{"compound": "KBeCl3", "space_group": "No. 12", "method": "r2SCAN+rVV10", "hole effective mass at 15° from the c axis [mₑ]": 3.3, "hole eff. mass (b direction) [mₑ]": 4.1, "hole eff. mass (15° from bc-plane normal) [mₑ]": 7.7}
{"compound": "C9H24Ga2N2", "space_group": "No. 13", "method": "r2SCAN+rVV10", "hole eff. mass (b direction) [mₑ]": 7.5, "hole effective mass mh* at 11° to the [101] axis [mₑ]": 12, "hole effective mass mh* at 19° to the [10−1] axis [mₑ]": 14}
{"compound": "h-LuMnO3", "space_group": "No. 185", "method": "r2SCAN+U", "basal-plane hole effective mass [mₑ]": 4.5, "effective mass of holes in the c direction [mₑ]": 16}
{"compound": "Pb3Zr2TiO9", "space_group": "P3m1", "method": "r²SCAN", "basal-plane hole effective mass [mₑ]": 0.76, "effective mass of holes in the c direction [mₑ]": 0.96}